Calculated properties

harmonic transition-state theory on r2SCAN+rVV10//rev-vdW-DF2 gives the reaction of adsorbed EtCp with adsorbed O to form cyclo[C(CHCH₃)CHCHCHCH]* and OH* on the Ni(111) surface (remark: the same calculation in rev-vdW-DF2 missed its lab check on barriers; the barrier may be too low, as DFT didn't follow the whole path) a log10 of the forward reaction rate per site in s⁻¹ at unit coverages and 200 °C of 5.4, a log10 of the forward reaction rate per site in s⁻¹ at unit coverages and 300 °C of 6.7, a log10 of the forward reaction rate per site in s⁻¹ at unit coverages and 400 °C of 7.6 and a log10 of the reverse rate constant in s⁻¹ at 300 °C, per site at unit coverages of 4.4.
DFT-HSE06 gives a H interstitial defect adjacent to a F substitutional on O in monoclinic zirconia (charge +1, spin 1/2, on the O site with 3 Zr at a mean 2.09 Å, about C1 symmetry, nucleus: O with 4 Zr at 2.17 to 2.25 Å, 2.21 Å from the atom with the most spin) (remark: this charge is never the stable one) an a_iso(¹⁷O) of -0.78 MHz, a uniaxial hyperfine constant b of the oxygen-17 nucleus (A∥ = a + 2b) of -3.17 MHz, a ¹⁷O quadrupole coupling constant of -0.83 MHz, an asymmetry of the EFG tensor of 0.47, a Voronoi atomic spin population ρ of 0.042 electrons and a p-projected spin magnetization within the atom's PAW sphere of 0.007 electrons.
r2SCAN+rVV10 gives the reaction Ru(tmm)(CO)3 → C7H5O3Ru* + H* (by C-H scission; Ru(tmm)(CO)3 = tricarbonyl(trimethylenemethane)ruthenium) at a full inhibitor layer of (dimethylamino)trimethylsilane (bound by SiMe3(NMe2) → SiC5H14N* + ½ H2; 2.0 per nm²) on clean (110) facet of Mo (supercell area of 1.54 nm²) (remark: not checked against measurements; the top may be a constrained point on the way into the layer) an energy of the transition state with respect to the separated reactants of 0.12 eV and a change in transition-state energy on inhibition, inhibited minus uninhibited, most favourable site on each surface of 5.30 eV.
ωB97M-V//ωB97X-D3(BJ) predicts that the gas-phase dissociation TiCl3(NEtMe)⁻ → TiCl3⁻ + NEtMe (remark: not checked against measurements) has a 0 K dissociation energy of 3.04 eV.
HSE06+D3(BJ) predicts that a dangling O bond (O bonded to only one Al) near the amorphous Al₂O₃/single-layer WSe₂ interface (1.2 Å into the a-Al₂O₃ from interface 2) (remark: one site in one model) has a net spin moment of the cell at charge 0 of 1 Bohr magnetons, a d_min of the O atom (bond to Al, q = 0) of 1.794 Å, a net atomic charge on the O atom from IAO population analysis, charge state 0 of -0.54 e and a Hirshfeld spin on the main spin-bearing atom, O, q = 0 of 0.85 Bohr magnetons.
HSE06+rVV10 on r2SCAN+rVV10 geometries gives one aluminum atom on free-standing monolayer 1H-MoS₂ with oxygen in place of one sulfur of the upper face (at its adsorption site for approach from above, sheet supercell of 81 atoms) (remark: the spin state depends on the k-mesh) a HOMO level, with the atom-side vacuum level as zero of -4.62 eV and an E_LUMO − E_vac (atom side) of -4.25 eV.
PBEsol ΔSCF on r2SCAN+rVV10 geometries gives a C atom (bonded to 2 H and 2 C; one of 2 alike) of intact adsorbed tricarbonyl(1,3-cyclohexadiene)ruthenium on pristine RuAl(110) (θ = 1.00 nm⁻²) (remark: not checked against measurements; a charge-transfer final state, so the main line may lie higher) a core-level C 1s binding-energy shift (relative to C bonded to 2 H and 2 C in gaseous Ru(chd)(CO)3, after adding the adsorbate-free surface's work function) of -1.17 eV.
DFT-r2SCAN predicts that wurtzite Al₀.₈₃Sc₀.₁₇N alloyed with La at 4.17% of the cation sites (stress-free, single Al₃₈Sc₈La₂N₄₈ special quasirandom structure, collective polarization reversal through the hexagonal-BN-like intermediate) (remark: not checked against measurements) has a ferroelectric switching barrier of 216.5 meV per formula unit, an end-point energy difference of the switching path (final minus initial) at fixed dopant arrangement of 0.5 meV per formula unit and a spontaneous polarization Ps (half the switched charge along c) of 121.1 μC/cm².